Calculated properties

Crystal & Symmetry & Method & Magnetic moment [μB per atom] \\
\hline
Ni4GeSi3 & P21/m & r2SCAN & 0.0 \\
calcite-type FeBO3 & R-3c & r2SCAN+U & 0.0 \\